ordered Ge0.375Si0.625 (space group P1) by PBE → lattice constant a 3.945 Å, lattice constant b 6.825 Å, lattice constant c 6.826 Å
In2GeSiO7 (space group Cm) by r2SCAN → lattice constant a 6.656 Å, lattice constant b 8.747 Å, lattice constant c 4.838 Å
BeY3PS4 (space group P-43m) by PBE → lattice constant a 5.872 Å
RuPt (space group P4/mmm), under -1.6% of biaxial strain in the (001) plane by PBEsol → lattice constant a 2.656 Å